| formula | symmetry | system | method | remark | result |
|---|---|---|---|---|---|
| ordered BaZr0.5Hf0.25Ti0.25O3 | I4mm | N(O) (site 5 of 5), 8.33% N | optB88-vdW | - | calculated widest band gap in the vicinity of the Fermi level 1.657 eV; calculated electronic gap between occupied and empty levels 0.254 eV |
| Al5P2As3 | I-4m2 | (100) surface, 4.0 Å film | DFT-PBEsol | - | surface formation energy 0.7 J/m^2 |
| niobium molybdenum selenide (NbMoSe4) | P-6m2 | V(Mo)^{×}, 24-atom cell | PBE+D3(BJ) | - | mean outward relaxation of the nearest neighbours around the defect -0.067 Å; maximum displacement of a host atom from its unrelaxed position 0.077 Å |
| (100)-oriented ordered Ga0.2Al0.8As surface | Imm2 | 8.1 Å film | DFT-PBEsol | doubtful: it includes the strain energy of another functional's geometry | surface formation energy 0.8 J/m^2 |